Computed values

ScZr₆Zn₂ in C2/m
functional: DFT (r2SCAN)
Sc–Zn nearest-neighbor distance: 2.79 angstrom
Zr–Zn nearest-neighbor distance: 2.88 angstrom

C₂₆H₂₄Cl₂CoN₄O₈ in P1̄
functional: r2SCAN+rVV10
H–O nearest-neighbor distance: 0.97 angstrom
N–H nearest-neighbor distance: 1.02 angstrom
H–C nearest-neighbor distance: 1.08 angstrom
C–O nearest-neighbor distance: 1.25 angstrom
N–C nearest-neighbor distance: 1.33 angstrom
nearest-neighbour C–C distance: 1.39 angstrom

Zr2MnRh in Fm-3m
functional: DFT (r2SCAN)
Zr–Mn nearest-neighbor distance: 2.86 angstrom
Zr–Rh nearest-neighbor distance: 2.86 angstrom

Tl₂Ni₃PdSe₆ in P3̄m1
functional: DFT (r2SCAN)
Ni–Se nearest-neighbor distance: 2.34 angstrom
Pd–Se nearest-neighbor distance: 2.51 angstrom
Tl–Ni nearest-neighbor distance: 2.90 angstrom

Cu₅Au₅Zn₂ in C2/m
functional: DFT (r2SCAN)
nearest-neighbour Cu–Cu distance: 2.56 angstrom
Cu–Zn nearest-neighbor distance: 2.63 angstrom
Cu–Au nearest-neighbor distance: 2.66 angstrom
Au–Zn nearest-neighbor distance: 2.68 angstrom

Ni₂FeAsO₆ in R3
functional: r2SCAN+U
As–O nearest-neighbor distance: 1.81 angstrom
Fe–O nearest-neighbor distance: 1.94 angstrom
Ni–O nearest-neighbor distance: 2.02 angstrom

Na₄BiIn₃O₈ in R3̄m
functional: DFT (r2SCAN)
In–O nearest-neighbor distance: 2.22 angstrom
Bi–O nearest-neighbor distance: 2.35 angstrom
Na–O nearest-neighbor distance: 2.38 angstrom

Mg₅In₁₂Sn₂ in C2/m
functional: DFT (r2SCAN)
Mg–In nearest-neighbor distance: 2.95 angstrom
In–Sn nearest-neighbor distance: 3.16 angstrom

C₄H₅N in Pnma
functional: r2SCAN+rVV10
H–N nearest-neighbor distance: 1.01 angstrom
C–H nearest-neighbor distance: 1.08 angstrom

HfRhIrAl in F4̄3m
functional: DFT (r2SCAN)
Hf–Ir nearest-neighbor distance: 2.72 angstrom
Hf–Rh nearest-neighbor distance: 2.72 angstrom
Rh–Al nearest-neighbor distance: 2.72 angstrom

Tb₅Pd₂In₄ in Pbam
functional: DFT (r2SCAN)
Tb–Pd nearest-neighbor distance: 2.85 angstrom
Pd–In nearest-neighbor distance: 2.94 angstrom
Tb–In nearest-neighbor distance: 3.22 angstrom

V3Mo4 in R-3
functional: DFT (r2SCAN)
V–Mo nearest-neighbor distance: 2.64 angstrom
nearest-neighbour Mo–Mo distance: 2.66 angstrom

Cs2ZrBr5Cl in I4mm
functional: r2SCAN+rVV10
Zr–Cl nearest-neighbor distance: 2.46 angstrom
Zr–Br nearest-neighbor distance: 2.63 angstrom
Cs–Br nearest-neighbor distance: 3.79 angstrom

Hf₉InSn₂ in P4/mmm
functional: DFT (r2SCAN)
Hf–Sn nearest-neighbor distance: 3.11 angstrom
nearest-neighbour Hf–Hf distance: 3.12 angstrom
Hf–In nearest-neighbor distance: 3.12 angstrom

K2MnSnF6 in R-3
functional: r2SCAN+U
Mn–F nearest-neighbor distance: 2.12 angstrom
Sn–F nearest-neighbor distance: 2.37 angstrom
K–F nearest-neighbor distance: 2.66 angstrom

Sc₄Pt₃In in P4/mmm
functional: DFT (r2SCAN)
Sc–Pt nearest-neighbor distance: 2.84 angstrom
Sc–In nearest-neighbor distance: 2.95 angstrom

Mo₅Rh₄Pd in P4/mmm
functional: DFT (r2SCAN)
nearest-neighbour Mo–Mo distance: 2.72 angstrom
Mo–Rh nearest-neighbor distance: 2.72 angstrom
nearest-neighbour Pd–Pd distance: 2.72 angstrom
nearest-neighbour Rh–Rh distance: 2.72 angstrom

Ni3Ir2Ga3 in Cmmm
functional: DFT (r2SCAN)
Ir–Ga nearest-neighbor distance: 2.48 angstrom
Ni–Ga nearest-neighbor distance: 2.55 angstrom
nearest-neighbour Ni–Ni distance: 2.57 angstrom

Cs3Nb2OCl10 in I4/mmm
functional: r2SCAN+rVV10
Nb–O nearest-neighbor distance: 1.88 angstrom
Nb–Cl nearest-neighbor distance: 2.40 angstrom
Cs–Cl nearest-neighbor distance: 3.45 angstrom

ZrTaFeRu in P4mm
functional: DFT (r2SCAN)
Ta–Fe nearest-neighbor distance: 2.65 angstrom
Ta–Ru nearest-neighbor distance: 2.72 angstrom
Zr–Fe nearest-neighbor distance: 2.79 angstrom

Mg₅GaSn in P4/mmm
functional: DFT (r2SCAN)
Mg–Ga nearest-neighbor distance: 2.77 angstrom
nearest-neighbour Mg–Mg distance: 3.03 angstrom
Mg–Sn nearest-neighbor distance: 3.10 angstrom

Ba₂YBiO₆ in R3̄
functional: DFT (r2SCAN)
Bi–O nearest-neighbor distance: 2.10 angstrom
Y–O nearest-neighbor distance: 2.23 angstrom
Ba–O nearest-neighbor distance: 2.78 angstrom

C4H9N in P21/c
functional: r2SCAN+rVV10
H–N nearest-neighbor distance: 1.03 angstrom
C–H nearest-neighbor distance: 1.09 angstrom

CsAgPSe₃ in P2₁/c
functional: r2SCAN+rVV10
P–Se nearest-neighbor distance: 2.18 angstrom
Ag–Se nearest-neighbor distance: 2.56 angstrom
Cs–Se nearest-neighbor distance: 3.64 angstrom

ordered V₃Ga₀.₇₅Al₀.₂₅ in Pmmm
functional: DFT (r2SCAN)
nearest-neighbour V–V distance: 2.36 angstrom
V–Al nearest-neighbor distance: 2.67 angstrom
V–Ga nearest-neighbor distance: 2.67 angstrom

Sc₂In₂N in R3̄m
functional: DFT (r2SCAN)
Sc–N nearest-neighbor distance: 2.24 angstrom
nearest-neighbour In–In distance: 2.81 angstrom

Sr₂CuAu₆Al in C2/m
functional: DFT (r2SCAN)
Au–Al nearest-neighbor distance: 2.55 angstrom
Cu–Au nearest-neighbor distance: 2.57 angstrom
Sr–Au nearest-neighbor distance: 3.19 angstrom

GaSeS in P1
functional: r2SCAN+rVV10
Ga–S nearest-neighbor distance: 2.20 angstrom
nearest-neighbour Se–Se distance: 2.39 angstrom

ZrRhIrSn in I4̄m2
functional: DFT (r2SCAN)
Rh–Sn nearest-neighbor distance: 2.84 angstrom
Zr–Ir nearest-neighbor distance: 2.84 angstrom
Zr–Rh nearest-neighbor distance: 2.84 angstrom

Rh₃PtZn₄ in P4/mmm
functional: DFT (r2SCAN)
Rh–Zn nearest-neighbor distance: 2.57 angstrom
Pt–Zn nearest-neighbor distance: 2.64 angstrom

AgHg2GaF8 in C2/m
functional: DFT (r2SCAN)
Ga–F nearest-neighbor distance: 1.88 angstrom
Hg–F nearest-neighbor distance: 2.20 angstrom
Ag–F nearest-neighbor distance: 2.23 angstrom

KCu₂MnCl₈ in P1̄
functional: r2SCAN+U+rVV10
Cu–Cl nearest-neighbor distance: 2.29 angstrom
Mn–Cl nearest-neighbor distance: 2.30 angstrom
K–Cl nearest-neighbor distance: 3.19 angstrom